Relaxed structures from a DFT study of these cases:
- B on Si's site with added H near the interface of HfO2/SiO2 on Si0.75Ge0.25(001) strained to Si
- B on Si's site near the interface of HfO2/SiO2 on Si0.75Ge0.25(001) strained to Si

They can include metastable forms and reference structures, such as a clean host or a free molecule. Learned potentials proposed many of the starting structures, and made any amorphous part.

A periodic cell (BGe22H5Hf33O130Si99, charge -1, net moment 1 μB), relaxed in r2SCAN:
290
Lattice="10.8885 0 0 0 10.8885 0 1.0626 -0.3853 38.1647" pbc="T T T"
O 2.842 2.763 0.072
O 8.31 8.124 0.121
Si 4.052 3.855 0.249
Si 9.473 9.261 0.226
Si 1.597 1.747 0.35
Si 1.997 7.061 0.323
Si 4.063 9.392 0.314
Si 7.206 6.973 0.429
Si 7.497 1.8 0.514
Si 9.134 3.571 0.512
Si 0.236 8.13 1.533
Ge 2.824 0.061 1.582
Si 5.67 2.759 1.642
Si 8.508 0.043 1.653
Si 3.075 5.505 1.659
Ge 5.584 8.173 1.652
Ge 0.068 2.756 1.78
Ge 8.307 5.389 1.772
Si 4.288 1.373 2.997
Ge 1.559 4.211 3.017
Si 9.813 6.783 3.016
Si 1.515 9.515 2.998
Ge 7.008 9.615 2.992
Si 4.331 6.806 3.142
Si 9.765 1.287 3.184
Si 6.913 4.085 3.163
Si 5.597 0.01 4.422
Si 8.346 2.699 4.44
Ge 2.931 2.759 4.409
Si 2.902 8.197 4.401
Ge 8.378 8.163 4.381
Si 0.233 5.506 4.48
Si 5.632 5.457 4.545
Si 0.251 10.84 4.488
Si 1.591 1.355 5.82
Si 6.967 1.36 5.766
Si 9.758 4.067 5.782
Si 1.611 6.836 5.821
Si 4.289 9.492 5.827
Si 9.731 9.517 5.794
Si 4.232 4.146 5.861
Si 7.02 6.811 5.868
Si 2.963 0.024 7.174
Ge 8.324 -0.017 7.151
Si 0.229 2.732 7.169
Ge 5.608 2.718 7.152
Si 8.422 5.441 7.162
Ge 11.069 8.146 7.177
Ge 3.04 5.625 7.323
Si 5.514 8.009 7.406
H 6.763 6.925 7.722
Si 9.72 1.371 8.522
Si 1.569 4.147 8.532
Ge 6.943 4.172 8.548
Si 4.277 1.374 8.588
B 4.28 6.814 8.582
Si 9.707 6.798 8.595
Ge 1.594 9.531 8.56
Si 6.953 9.515 8.572
Si 5.468 5.622 9.781
Ge 3.07 8.037 9.809
Si 5.669 0.032 9.939
Si 11.033 -0.009 9.896
Ge 8.324 2.72 9.93
Si 2.93 2.806 9.894
Si 11.089 5.448 9.941
Si 8.335 8.185 9.938
Si 1.535 1.397 11.115
Si 6.915 6.815 11.221
Si 4.336 9.514 11.231
Si 9.686 4.113 11.266
Si 4.312 4.166 11.291
Si 1.586 6.821 11.274
Si 9.685 9.541 11.336
Si 6.988 1.351 11.384
Ge 2.933 0.073 12.462
Ge 11.042 2.66 12.533
Ge 8.282 5.474 12.638
Si 11.099 8.175 12.641
Si 5.636 2.756 12.714
Si 2.961 5.532 12.678
Ge 5.667 8.19 12.72
Si 8.326 -0.022 12.781
Ge 1.548 4.077 13.875
Si 1.624 9.589 13.863
Si 4.262 1.329 14.014
Si 9.711 6.845 14.019
Si 9.753 1.32 14.055
Si 6.961 4.101 14.134
Si 4.223 6.91 14.166
Ge 7.017 9.524 14.326
Si 2.628 2.493 15.202
Si 10.881 5.216 15.195
Si 0.532 0.176 15.285
Si 8.688 2.973 15.298
Si 3.249 8.772 15.332
Si 5.831 5.76 15.425
Si 5.037 10.431 15.363
Si 8.242 7.831 15.595
O 1.561 1.37 15.739
O 9.788 4.109 15.795
O 7.057 6.746 15.883
H 0.74 5.851 16.305
O 8.153 2.204 16.648
O 3.079 3.275 16.563
O 11.177 10.252 16.706
H 5.263 -0.011 16.771
O 2.471 8.656 16.818
O 5.124 5.398 16.861
O 8.898 8.058 17.103
Si 1.267 9.363 17.662
Si 7.859 2.71 18.149
Si 2.596 3.368 18.098
O 6.47 3.541 18.088
O 1.07 3.965 18.216
O 10.031 5.902 18.176
Si 5.309 4.651 18.265
Si 9.784 7.495 18.341
O 11.214 8.249 18.375
O 9.229 3.454 18.652
O 2.68 1.9 18.751
O 3.82 4.215 18.781
Si 10.506 4.475 18.791
O 1.947 10.257 18.838
O 7.472 1.484 19.112
O 5.93 5.58 19.448
Si 2.056 0.749 19.673
O 9.005 7.741 19.785
O 11.443 1.271 20.05
O 6.661 10.068 20.144
Si 7.528 0.545 20.407
O 10.735 4.704 20.373
O 9.118 0.242 20.626
O 2.914 0.563 21.032
Si 6.38 5.179 20.952
Si 10.387 1.023 21.219
O 7.827 4.527 21.233
Si 9.195 7.981 21.377
Hf 5.997 8.787 21.461
O 5.282 4.146 21.594
O 6.375 6.647 21.671
O 7.059 1.216 21.796
O 3.249 5.748 21.826
O 10.359 8.943 21.762
Hf 9.718 4.455 21.972
O 10.027 2.406 22.068
O 4.147 8.221 22.054
O 9.32 6.569 22.232
O 7.851 8.556 22.209
O 2.846 3.133 22.326
Si 3.887 4.354 22.349
O 1.547 7.686 22.316
O 11.05 0.272 22.499
Si 3.011 7.174 22.534
O 5.398 10.26 22.733
Hf 3.138 1.022 22.936
O 11.287 4.802 23.304
Hf 0.691 9.225 23.288
Hf 7.579 6.619 23.485
O 2.585 9.945 23.451
Hf 6.574 0.841 23.684
O 4.894 1.941 23.738
O 1.589 1.804 23.896
O 3.839 4.587 24.009
O 6.466 4.993 23.981
Hf 10.433 1.531 24.117
O 8.856 4.853 24.111
O 8.405 1.967 24.166
O 3.343 7.193 24.21
O 5.879 7.599 24.206
Hf 1.843 3.818 24.331
Hf 4.44 9.181 24.283
O 11.458 7.818 24.824
Hf 10.425 6.021 24.89
O 8.724 7.438 24.944
O 10.634 10.592 24.896
O 6.22 10.137 25.049
Hf 5.037 5.909 25.146
O 3.715 0.321 25.224
Hf 7.501 3.594 25.172
O 10.997 3.06 25.42
O 1.376 5.469 25.625
O 6.575 1.66 25.7
Hf 4.537 2.182 25.877
O 2.714 3 26.059
O 5.585 3.997 26.093
Hf 2.154 7.304 26.172
O 3.714 8.758 26.189
O 6.696 6.259 26.487
O 3.756 6.008 26.669
O 8.602 9.756 26.682
O 9.787 5.984 26.767
Hf 6.818 -0.255 26.913
Hf 8.297 7.571 26.941
O 1.456 0.762 27.012
O 1.28 9.107 27.032
Hf 10.522 10.407 26.952
O 7.994 3.744 27.066
Hf 3.021 10.459 27.067
O 9.924 1.439 27.197
Hf 0.939 2.702 27.319
O 4.691 0.878 27.513
O 6.49 8.81 27.718
Hf 6.508 4.902 28.054
O 1.944 6.891 28.232
O 9.972 7.932 28.18
O 7.264 1.123 28.348
O 10.389 3.902 28.36
Hf 8.876 2.483 28.541
O 2.24 3.778 28.479
O 4.904 3.659 28.62
Hf 3.378 5.458 28.658
O 8.022 6.16 28.708
Hf 9.954 5.842 28.914
O 5.223 6.378 29.008
O 2.771 9.708 29.032
O 10.619 10.321 29.035
Hf 0.831 8.498 29.143
Hf 5.597 1.868 29.369
O 0.922 1.855 29.508
O 7.3 3.457 29.565
Hf 5.762 8.319 29.551
O 5.411 10.478 29.826
O 3.726 1.496 30.053
O 11.067 6.922 30.273
O 9.277 1.866 30.432
Hf 2.354 2.958 30.363
O 2.901 5.099 30.541
O 7.377 8.19 30.529
Hf 10.898 0.476 30.748
Hf 3.607 10.352 30.686
O 9.538 4.653 30.895
O 4.402 8.46 31.049
O 0.912 9.346 31.05
O 5.847 2.496 31.399
Hf 7.927 3.231 31.561
O 1.944 0.842 31.76
O 1.051 3.673 31.814
Si 10.572 4.489 32.118
Si 7.708 8.387 32.099
O 3.499 3.367 32.231
O 7.07 4.916 32.235
Hf 11.162 7.856 32.316
O 9.878 0.081 32.436
O 2.39 7.198 32.421
O 9.169 7.823 32.356
O 7.463 9.935 32.47
Hf 2.511 5.169 32.629
Si 4.83 2.588 32.68
O 7.8 1.686 32.779
O 11.232 5.799 32.782
O 6.497 7.575 32.916
O 3.205 9.823 32.859
O 4.258 1.099 33.031
Si 8.405 0.23 33.086
O 4.72 5.93 33.098
Hf 4.049 7.936 33.13
Si 2.743 0.462 33.153
O 9.747 3.571 33.211
Si 6.37 5.922 33.255
O 5.436 3.305 34.011
O 11.181 8.71 34.099
O 1.918 0.767 34.467
O 2.441 5.179 34.584
O 8.257 0.049 34.706
O 7.176 5.823 34.667
Si 9.97 3.417 34.882
O 3.408 7.59 34.976
O 11.5 2.869 35.206
O 8.774 2.489 35.403
O 9.63 4.899 35.41
O 9.247 7.452 35.397
O 3.48 2.528 35.473
Si 5.108 2.781 35.546
Si 10.745 8.122 35.537
Si 1.949 1.946 35.598
Si 8.48 6.042 35.633
Si 2.433 6.428 35.616
Si 7.796 1.221 35.724
O 6.183 1.542 35.656
O 11.809 6.951 35.867
O 5.448 3.769 36.794
O 10.814 9.188 36.784
O 1.857 1.255 37.053
O 2.84 5.862 37.081
O 7.874 5.956 37.131
O 8.12 0.765 37.224
H 10.674 3.616 37.346
H 5.773 9.581 37.267
O 4.004 7.917 37.986

A periodic cell (BGe22H5Hf33O130Si99), relaxed in r2SCAN:
290
Lattice="10.8885 0 0 0 10.8885 0 1.0626 -0.3853 38.1647" pbc="T T T"
O 2.854 2.775 0.088
O 8.323 8.15 0.139
Si 4.055 3.878 0.229
Si 9.489 9.285 0.207
Si 1.604 1.761 0.339
Si 2.014 7.076 0.3
Si 4.083 9.411 0.297
Si 7.224 6.99 0.415
Si 7.512 1.821 0.494
Si 9.154 3.59 0.499
Si 0.261 8.154 1.505
Ge 2.84 0.077 1.566
Si 8.528 0.069 1.637
Si 5.688 2.799 1.614
Si 3.074 5.518 1.648
Ge 5.599 8.188 1.636
Ge 0.079 2.771 1.776
Ge 8.324 5.407 1.759
Si 4.3 1.418 2.955
Ge 1.565 4.224 3.017
Si 9.848 6.801 2.979
Si 1.53 9.532 2.985
Ge 7.03 9.63 2.964
Si 6.922 4.109 3.149
Si 4.343 6.818 3.117
Si 9.775 1.307 3.181
Ge 8.434 8.188 4.333
Si 5.633 0.074 4.362
Si 8.356 2.73 4.434
Ge 2.945 2.776 4.399
Si 2.911 8.194 4.384
Si 0.269 -0.029 4.477
Si 0.238 5.526 4.476
Si 5.641 5.479 4.529
Si 4.27 9.596 5.74
Si 1.595 1.379 5.817
Si 6.982 1.389 5.76
Si 9.74 4.109 5.792
Si 1.617 6.847 5.827
Si 7.087 6.825 5.79
Si 9.758 9.53 5.782
Si 4.25 4.156 5.855
Si 5.81 8.354 7.032
Ge 8.372 0.024 7.129
Si 2.958 0.044 7.187
Si 0.216 2.746 7.167
Ge 5.613 2.726 7.153
Si 8.405 5.472 7.191
Ge 11.073 8.152 7.179
Ge 2.992 5.566 7.324
H 4.886 7.35 7.918
Si 9.742 1.383 8.538
Si 4.288 1.379 8.593
Si 1.546 4.116 8.561
Ge 6.943 4.165 8.559
Si 9.725 6.8 8.607
Ge 1.607 9.518 8.564
Si 7.041 9.575 8.601
B 4.125 6.619 8.754
Si 5.664 0.026 9.949
Si 11.042 -0.023 9.906
Ge 8.327 2.715 9.944
Si 2.928 2.784 9.914
Si 5.473 5.542 9.865
Ge 3.037 8.024 9.873
Si 11.082 5.437 9.964
Si 8.349 8.162 9.959
Si 1.535 1.38 11.137
Si 6.912 6.807 11.249
Si 4.346 9.498 11.25
Si 9.681 4.103 11.289
Si 1.561 6.8 11.319
Si 6.987 1.342 11.398
Si 4.29 4.119 11.35
Si 9.685 9.536 11.354
Ge 2.939 0.059 12.479
Ge 11.04 2.648 12.55
Si 2.953 5.519 12.711
Ge 8.281 5.462 12.664
Ge 5.668 8.182 12.747
Si 11.085 8.167 12.673
Si 8.323 -0.031 12.797
Si 5.637 2.728 12.752
Ge 1.542 4.061 13.897
Si 1.626 9.578 13.878
Si 4.259 1.306 14.044
Si 9.705 6.833 14.046
Si 9.752 1.308 14.07
Si 6.958 4.09 14.159
Si 4.22 6.9 14.185
Ge 7.019 9.515 14.349
Si 2.625 2.481 15.226
Si 10.881 5.205 15.219
Si 0.528 0.16 15.302
Si 8.687 2.957 15.32
Si 5.821 5.748 15.449
Si 3.244 8.757 15.355
Si 5.035 10.412 15.391
Si 8.239 7.82 15.619
O 1.553 1.357 15.747
O 9.786 4.096 15.8
O 7.048 6.738 15.886
H 0.748 5.841 16.32
O 3.073 3.27 16.574
O 8.154 2.18 16.659
O 11.171 10.228 16.709
H 5.268 -0.028 16.795
O 2.463 8.639 16.828
O 5.104 5.398 16.873
O 8.895 8.05 17.115
Si 1.261 9.348 17.682
Si 2.59 3.359 18.115
O 6.469 3.542 18.055
Si 7.85 2.702 18.16
O 1.064 3.956 18.219
O 10.024 5.888 18.168
Si 5.305 4.641 18.277
Si 9.778 7.478 18.36
O 11.209 8.231 18.381
O 2.675 1.884 18.747
O 9.224 3.443 18.65
O 3.818 4.202 18.791
Si 10.5 4.465 18.804
O 1.943 10.249 18.842
O 7.443 1.486 19.121
O 5.935 5.567 19.451
Si 2.053 0.741 19.686
O 8.996 7.726 19.79
O 11.442 1.266 20.052
O 6.656 10.061 20.144
Si 7.521 0.537 20.413
O 10.729 4.703 20.378
O 9.115 0.245 20.606
O 2.915 0.555 21.037
Si 6.381 5.176 20.961
Si 10.379 1.02 21.219
O 7.827 4.52 21.231
Si 9.191 7.978 21.384
Hf 5.993 8.787 21.472
O 5.281 4.143 21.595
O 6.378 6.647 21.67
O 10.363 8.939 21.746
O 7.062 1.206 21.803
O 3.248 5.743 21.825
Hf 9.713 4.451 21.984
O 4.142 8.217 22.045
O 10.021 2.404 22.065
O 9.318 6.566 22.237
O 7.851 8.558 22.214
O 2.848 3.127 22.326
O 1.544 7.681 22.314
Si 3.885 4.35 22.351
O 11.035 0.267 22.499
Si 3.008 7.17 22.532
O 5.388 10.263 22.737
Hf 3.14 1.019 22.945
O 11.287 4.8 23.304
Hf 0.687 9.22 23.285
Hf 7.577 6.622 23.491
O 2.579 9.941 23.451
Hf 6.572 0.838 23.693
O 4.895 1.943 23.742
O 1.584 1.8 23.893
O 3.836 4.585 24.01
O 6.465 4.994 23.98
Hf 10.429 1.526 24.119
O 8.854 4.85 24.11
O 8.402 1.967 24.167
O 3.341 7.192 24.208
O 5.875 7.601 24.201
Hf 1.84 3.815 24.332
Hf 4.433 9.179 24.286
O 11.456 7.815 24.822
Hf 10.424 6.018 24.892
O 8.724 7.438 24.946
O 10.632 10.589 24.897
Hf 5.034 5.909 25.144
O 6.214 10.135 25.052
O 3.71 0.323 25.219
Hf 7.498 3.593 25.173
O 10.994 3.06 25.419
O 1.374 5.466 25.625
O 6.574 1.659 25.705
Hf 4.535 2.185 25.878
O 2.711 2.998 26.059
O 5.582 3.998 26.092
Hf 2.15 7.303 26.17
O 3.71 8.758 26.189
O 6.694 6.26 26.484
O 3.754 6.009 26.669
O 8.598 9.757 26.681
O 9.785 5.982 26.768
Hf 6.814 -0.257 26.915
Hf 8.294 7.573 26.941
O 1.451 0.762 27.012
O 1.276 9.107 27.029
Hf 10.517 10.407 26.951
O 7.991 3.744 27.066
Hf 3.016 10.46 27.064
O 9.92 1.44 27.195
Hf 0.935 2.702 27.317
O 4.685 0.878 27.513
O 6.49 8.805 27.718
Hf 6.505 4.903 28.052
O 1.937 6.888 28.231
O 9.969 7.933 28.179
O 7.261 1.121 28.35
O 10.385 3.901 28.362
Hf 8.872 2.483 28.537
O 2.237 3.778 28.48
O 4.901 3.657 28.618
Hf 3.375 5.459 28.654
O 8.019 6.16 28.708
Hf 9.952 5.843 28.91
O 5.22 6.377 29.008
O 2.767 9.706 29.027
O 10.615 10.321 29.036
Hf 0.83 8.5 29.138
Hf 5.594 1.868 29.364
O 0.921 1.855 29.511
Hf 5.763 8.316 29.55
O 7.296 3.458 29.564
O 5.405 10.472 29.82
O 3.725 1.494 30.058
O 11.062 6.927 30.275
O 9.273 1.867 30.433
Hf 2.354 2.957 30.361
O 2.9 5.102 30.542
O 7.38 8.195 30.53
Hf 10.896 0.478 30.746
Hf 3.601 10.349 30.68
O 9.535 4.654 30.896
O 4.4 8.457 31.049
O 0.918 9.35 31.047
O 5.848 2.493 31.399
Hf 7.925 3.232 31.554
O 1.944 0.845 31.764
O 1.052 3.676 31.814
Si 10.573 4.492 32.115
Si 7.708 8.395 32.099
O 3.5 3.37 32.231
O 7.074 4.918 32.237
Hf 11.162 7.857 32.301
O 9.878 0.083 32.44
O 2.39 7.201 32.42
O 9.169 7.834 32.366
O 7.459 9.942 32.474
Hf 2.51 5.173 32.62
Si 4.83 2.591 32.675
O 7.803 1.696 32.791
O 11.231 5.802 32.782
O 6.498 7.58 32.916
O 3.21 9.827 32.86
O 4.259 1.108 33.048
Si 8.405 0.237 33.084
O 4.723 5.932 33.102
Hf 4.053 7.94 33.118
Si 2.746 0.465 33.152
O 9.753 3.574 33.215
Si 6.373 5.927 33.251
O 5.438 3.312 34.007
O 11.197 8.71 34.093
O 1.924 0.771 34.471
O 2.436 5.183 34.584
O 8.259 0.056 34.708
O 7.183 5.831 34.667
Si 9.976 3.425 34.876
O 3.413 7.598 34.976
O 11.503 2.875 35.217
O 8.783 2.501 35.418
O 9.639 4.906 35.416
O 9.258 7.462 35.405
O 3.483 2.537 35.487
Si 5.11 2.793 35.535
Si 10.758 8.129 35.525
Si 1.953 1.954 35.591
Si 8.49 6.051 35.62
Si 2.439 6.436 35.603
Si 7.801 1.233 35.716
O 6.189 1.56 35.671
O 11.82 6.965 35.889
O 5.445 3.791 36.784
O 10.821 9.207 36.773
O 1.86 1.268 37.057
O 2.857 5.87 37.073
O 7.887 5.972 37.128
O 8.125 0.773 37.222
H 10.712 3.651 37.348
H 5.798 9.605 37.258
O 4.032 7.929 37.981

A periodic cell (BGe22H5Hf33O130Si99), relaxed in r2SCAN:
290
Lattice="10.8885 0 0 0 10.8885 0 1.0626 -0.3853 38.1647" pbc="T T T"
O 2.841 2.756 0.1
O 8.32 8.12 0.15
Si 4.055 3.842 0.242
Si 9.485 9.257 0.214
Si 1.595 1.736 0.346
Si 2.023 7.056 0.295
Si 4.08 9.396 0.309
Si 7.216 6.965 0.419
Si 7.506 1.782 0.495
Si 9.143 3.556 0.5
Si 0.268 8.13 1.499
Si 8.517 0.036 1.649
Ge 2.827 0.053 1.581
Si 5.675 2.732 1.625
Si 3.078 5.498 1.649
Ge 5.594 8.166 1.642
Ge 0.069 2.744 1.781
Ge 8.315 5.375 1.755
Si 4.296 1.355 2.998
Ge 1.569 4.197 3.011
Si 9.862 6.763 2.961
Si 1.517 9.509 2.995
Ge 7.013 9.602 2.983
Si 6.92 4.056 3.133
Si 4.329 6.809 3.125
Si 9.766 1.279 3.187
Ge 8.467 8.172 4.307
Si 5.612 -0.003 4.434
Si 8.345 2.691 4.443
Ge 2.941 2.753 4.406
Si 2.894 8.182 4.402
Si 5.611 5.412 4.495
Si 0.24 5.494 4.474
Si 0.253 10.837 4.491
Si 7.237 6.617 5.636
Si 1.58 1.37 5.82
Si 6.965 1.36 5.776
Si 9.76 4.058 5.785
Si 1.605 6.828 5.825
Si 4.237 9.522 5.836
Si 9.739 9.514 5.805
Si 4.232 4.14 5.874
H 6.441 7.601 6.57
Ge 8.314 -0.025 7.156
Si 2.93 0.052 7.198
Si 0.225 2.732 7.183
Ge 5.605 2.715 7.163
Si 8.451 5.405 7.209
Ge 11.074 8.145 7.185
Ge 3.035 5.625 7.33
Si 5.279 8.219 7.556
Si 9.71 1.369 8.534
Si 1.564 4.15 8.547
Si 4.272 1.383 8.608
Ge 6.923 4.168 8.569
B 4.279 6.807 8.602
Si 9.713 6.813 8.612
Ge 1.581 9.536 8.578
Si 6.948 9.541 8.624
Si 5.471 5.628 9.811
Ge 3.061 8.057 9.848
Si 11.022 -0.005 9.916
Ge 8.32 2.726 9.948
Si 2.924 2.813 9.913
Si 5.657 0.057 9.984
Si 11.083 5.449 9.959
Si 8.328 8.179 9.964
Si 1.53 1.401 11.131
Si 9.682 4.116 11.287
Si 4.303 4.174 11.31
Si 1.577 6.817 11.297
Si 6.913 6.816 11.254
Si 4.335 9.526 11.267
Si 6.988 1.37 11.416
Si 9.675 9.549 11.355
Ge 2.924 0.082 12.486
Ge 11.038 2.662 12.55
Si 5.631 2.771 12.738
Si 2.958 5.539 12.7
Ge 8.28 5.471 12.666
Ge 5.667 8.197 12.747
Si 11.091 8.182 12.657
Si 8.319 -0.017 12.804
Ge 1.543 4.081 13.889
Si 1.616 9.595 13.879
Si 4.257 1.337 14.033
Si 9.709 6.849 14.037
Si 9.75 1.324 14.072
Si 6.955 4.107 14.163
Si 4.218 6.918 14.185
Ge 7.014 9.531 14.352
Si 2.623 2.5 15.222
Si 10.881 5.221 15.214
Si 0.524 0.178 15.306
Si 8.685 2.972 15.32
Si 3.241 8.778 15.349
Si 5.822 5.767 15.45
Si 5.03 10.439 15.382
Si 8.242 7.836 15.616
O 1.555 1.373 15.743
O 9.785 4.111 15.796
O 7.052 6.754 15.884
H 0.748 5.855 16.317
O 3.072 3.286 16.572
O 8.158 2.193 16.66
O 11.171 10.25 16.717
H 5.259 0 16.787
O 2.462 8.656 16.824
O 5.107 5.417 16.876
O 8.9 8.062 17.112
Si 1.262 9.363 17.682
Si 2.592 3.37 18.114
O 6.47 3.553 18.054
Si 7.852 2.714 18.161
O 1.066 3.967 18.219
O 10.029 5.9 18.169
Si 5.307 4.654 18.277
Si 9.781 7.49 18.358
O 11.211 8.245 18.382
O 2.678 1.896 18.747
O 9.224 3.457 18.651
O 3.82 4.214 18.79
Si 10.502 4.477 18.804
O 1.949 10.26 18.843
O 7.444 1.499 19.124
O 5.938 5.576 19.453
Si 2.058 0.752 19.686
O 8.998 7.734 19.79
O 0.558 1.275 20.054
O 6.66 10.068 20.143
Si 7.525 0.545 20.412
O 10.732 4.712 20.378
O 9.12 0.251 20.604
O 2.921 0.563 21.036
Si 6.384 5.18 20.962
Si 10.383 1.025 21.218
O 7.83 4.524 21.232
Si 9.194 7.982 21.384
Hf 5.997 8.791 21.47
O 5.284 4.146 21.595
O 6.381 6.651 21.673
O 10.366 8.942 21.747
O 7.066 1.209 21.805
O 3.251 5.746 21.825
Hf 9.717 4.455 21.984
O 4.148 8.219 22.049
O 10.025 2.408 22.066
O 9.319 6.57 22.236
O 7.854 8.563 22.214
O 2.851 3.13 22.327
O 1.548 7.684 22.313
Si 3.889 4.353 22.352
O 11.038 0.269 22.498
Si 3.012 7.172 22.533
O 5.392 10.265 22.736
Hf 3.145 1.021 22.945
O 11.29 4.802 23.305
Hf 0.691 9.222 23.285
Hf 7.58 6.623 23.492
O 2.582 9.944 23.451
Hf 6.576 0.838 23.694
O 4.899 1.944 23.745
O 1.588 1.8 23.893
O 3.839 4.587 24.01
O 6.469 4.994 23.981
Hf 10.432 1.527 24.119
O 8.858 4.851 24.11
O 8.406 1.967 24.169
O 3.344 7.193 24.209
O 5.879 7.601 24.205
Hf 1.845 3.815 24.332
Hf 4.438 9.18 24.286
O 11.46 7.815 24.821
Hf 10.428 6.018 24.893
O 8.728 7.437 24.948
O 10.635 10.589 24.895
Hf 5.038 5.909 25.146
O 6.22 10.133 25.051
O 3.715 0.321 25.221
Hf 7.502 3.593 25.173
O 10.998 3.059 25.419
O 1.378 5.466 25.626
O 6.578 1.657 25.706
Hf 4.54 2.183 25.881
O 2.715 2.997 26.059
O 5.586 3.996 26.093
Hf 2.154 7.302 26.17
O 3.714 8.756 26.19
O 6.699 6.255 26.486
O 3.757 6.007 26.67
O 8.604 9.752 26.683
O 9.788 5.979 26.769
Hf 6.819 -0.261 26.915
Hf 8.298 7.568 26.943
Hf 10.522 10.404 26.949
O 1.456 0.759 27.012
O 1.279 9.103 27.03
O 7.995 3.739 27.067
Hf 3.02 10.457 27.065
O 9.925 1.437 27.195
Hf 0.938 2.699 27.315
O 4.69 0.874 27.515
O 6.494 8.8 27.718
Hf 6.508 4.897 28.052
O 1.94 6.884 28.232
O 9.972 7.926 28.183
O 7.265 1.115 28.351
O 10.389 3.896 28.363
Hf 8.876 2.477 28.538
O 2.24 3.772 28.48
O 4.904 3.649 28.617
Hf 3.376 5.454 28.653
O 8.022 6.152 28.71
Hf 9.954 5.837 28.911
O 5.222 6.371 29.008
O 2.771 9.701 29.028
O 10.62 10.316 29.035
Hf 0.832 8.493 29.139
Hf 5.597 1.861 29.365
O 0.924 1.849 29.511
Hf 5.766 8.309 29.548
O 7.298 3.45 29.566
O 5.409 10.465 29.822
O 3.729 1.488 30.059
O 11.066 6.919 30.277
O 9.276 1.86 30.434
Hf 2.357 2.95 30.36
O 2.904 5.094 30.541
O 7.38 8.18 30.529
Hf 10.899 0.471 30.744
Hf 3.606 10.342 30.68
O 9.536 4.644 30.901
O 4.403 8.449 31.05
O 0.919 9.342 31.048
O 5.851 2.484 31.402
Hf 7.928 3.222 31.555
O 1.946 0.837 31.765
O 1.055 3.669 31.814
Si 10.575 4.482 32.118
Si 7.709 8.383 32.098
O 3.503 3.362 32.233
O 7.075 4.906 32.24
Hf 11.162 7.849 32.302
O 9.881 0.071 32.437
O 2.391 7.192 32.42
O 9.17 7.824 32.367
O 7.459 9.932 32.467
Hf 2.511 5.164 32.618
Si 4.832 2.581 32.678
O 7.807 1.685 32.791
O 11.232 5.793 32.784
O 6.5 7.57 32.917
O 3.212 9.817 32.861
O 4.26 1.098 33.05
Si 8.407 0.224 33.079
O 4.723 5.922 33.102
Hf 4.053 7.931 33.117
Si 2.748 0.455 33.152
O 9.758 3.562 33.219
Si 6.373 5.917 33.252
O 5.438 3.298 34.014
O 11.196 8.695 34.099
O 1.925 0.757 34.472
O 2.437 5.169 34.582
O 8.262 0.036 34.703
O 7.181 5.818 34.669
Si 9.978 3.408 34.88
O 3.414 7.586 34.975
O 11.505 2.86 35.223
O 8.786 2.478 35.42
O 9.635 4.887 35.424
O 9.258 7.442 35.41
O 3.486 2.518 35.496
Si 5.114 2.77 35.54
Si 10.757 8.111 35.529
Si 1.954 1.937 35.596
Si 8.487 6.033 35.623
Si 2.441 6.422 35.601
Si 7.804 1.21 35.714
O 6.192 1.536 35.669
O 11.822 6.949 35.893
O 5.452 3.756 36.799
O 10.813 9.185 36.781
O 1.858 1.245 37.059
O 2.864 5.851 37.069
O 7.879 5.954 37.129
O 8.127 0.742 37.218
H 10.704 3.612 37.349
H 5.8 9.602 37.279
O 4.04 7.909 37.977
